Simulation summary

Ga6N5Sb (space group Pm), neutral Ga vacancy (site 3 of 6), 24-atom cell, from the pure elements / DFT-LDA (remark: doubtful: it includes the strain energy of another functional's geometry) / E<sub>form</sub> 0.0 eV
tetragonal InNi<sub>2</sub>O<sub>4</sub> (space group I4<sub>1</sub>/amd), Cu<sub>Ni</sub>, sublattice concentration 1/8 / GGA-PBEsol (remark: doubtful) / average DOS within approximately ±0.4 eV of the Fermi level 0.457 states/eV per atom / spin polarization around the Fermi energy 76.40 % / net spin magnetisation per cell 8.985 μ_B / max. atomic spin moment m<sub>s</sub> 1.171 μ_B
Ti2Nb2CN3 (space group P4mm), (110) surface, 4.3 Å film / PBEsol+DMFT / highest long-lived on-site d-electron moment in the paramagnetic (PM) phase 0.120 μ_B / largest instantaneous d-electron local moment 1.651 μ_B / effective mass enhancement 1.139
orthorhombic Al<sub>5</sub>NiPdSr (100) surface (space group Imm2), t<sub>film</sub> = 10.1 Å / r2SCAN meta-GGA / calculated E<sub>g</sub> 0.0 eV